IrAl in Pm-3m, Al vacancy / PBEsol + defect scattering theory (remark: not checked against measurements; may not be converged with the cell's size; spin-orbit coupling would change it) / residual resistivity per atomic percent in the dilute limit: 6.44 μΩ cm per at.%
Si<sub>0.5</sub>Ge<sub>0.5</sub>(100)-(2×1), with one H on each dimer atom, etch step (*Ge)(*GeH)(*Si)SiH + HCl(g) → (*Ge)(*GeH)(*Si)SiCl + H2(g) (HCl replacing H), starting geometry around one Si atom: bonds of 1.49 Å (Si-H), 2.36 Å (Si-Si), 2.40 and 2.45 Å (Si-Ge), in a cell of 1.22 nm² / transition-state theory on r2SCAN+rVV10 (remark: this method missed its lab check on barriers; one random arrangement of the alloy) / log10 of the pseudo-first-order rate constant in s⁻¹ per free site, from the gas at 1 Torr and 25 °C: -14.1 / log10 of the pseudo-first-order rate constant in s⁻¹ per free site, from the gas at 1 Torr and 250 °C: -6.6 / log10 of the pseudo-first-order rate constant in s⁻¹ per free site, from the gas at 1 Torr and 600 °C: -2.4 / log10 of the rate coefficient in s⁻¹ for crossing the activation barrier from the adsorbed state, 25 °C: -7.4 / log10 of the rate coefficient in s⁻¹ for crossing the activation barrier from the adsorbed state, 250 °C: 1.1
bare Ru(0001) surface, reaction [C3H7O]* + Hf(NMe2)4 → NMe2* + [C3H7O]Hf(NMe2)3 (Hf(NMe2)4 = tetrakis(dimethylamido)hafnium) at a full inhibitor layer of isopropanol (bound by iPrOH → C3H7O* + ½ H2; 3.8 per nm²), lateral cell area: 1.57 nm² / rev-vdW-DF2//r2SCAN+rVV10 (remark: not checked against measurements; the top may be a constrained point on the way into the layer) / ΔE<sub>TS</sub> (vs. separated reactants): 1.02 eV
amorphous In-Zn oxide (In:Zn = 1:2), O atom (neighbours Zn at 1.94 Å (which has 4 O), Zn at 1.95 Å (4 O), Zn at 2.02 Å (4 O), In at 2.30 Å (4 O); 3.5 Å from the defect) at an O vacancy (charge +1; the missing O was bonded to 1 In and 3 Zn; nearest metals In at 2.2 Å, Zn at 2.4 Å, Zn at 2.5 Å, Zn at 2.6 Å and Zn at 3.3 Å) / r2SCAN meta-GGA (remark: not checked against measurements; a learned potential made the glass; the structure isn't a minimum in HSE06; it may ionize in a larger cell; this form is never the stable one in HSE06) / ¹⁷O isotropic hfcc: -63.8 MHz / oxygen-17 principal hyperfine parameter A of smallest magnitude: -52.0 MHz / principal ¹⁷O hyperfine coupling constant of intermediate magnitude: -52.1 MHz / ¹⁷O hyperfine principal value (largest in magnitude): -87.4 MHz